Simulation summary

LDA gives a bilayer of α-In2Se3-type Al2Se3 (fourfold side up) on α-In2Se3-type Al2Se3 (fourfold side down) sliding from AbBcA BcAaB to AbBcA CaBbC stacking (stacking written from the bottom layer up, anion sites capitalized) (remark: not checked against measurements; a change to the β form may be easier than sliding) a sliding barrier (out of AbBcA BcAaB stacking) of 19.24 meV per unit cell, a sliding barrier per area (out of AbBcA BcAaB stacking) of 1.613 meV/Å² and a sliding barrier (out of AbBcA CaBbC stacking) of 9.37 meV per unit cell.
r2SCAN+rVV10 predicts that a bilayer of GaSe-type GaInSe2 (Se-Ga-In-Se from the bottom) on GaSe-type GaInSe2 (Se-In-Ga-Se from the bottom) sliding from AbbA BaaB to AbbA CbbC stacking (stacking written from the bottom layer up, anion sites capitalized) (remark: not checked against measurements; rough, as the fitted sliding curve is poor) has a sliding barrier out of AbbA CbbC stacking of 17.83 meV per unit cell, a sliding barrier per area (out of AbbA CbbC stacking) of 1.373 meV/Å² and a ΔE_s per unit cell, starting from AbbA BaaB stacking of 16.08 meV per unit cell.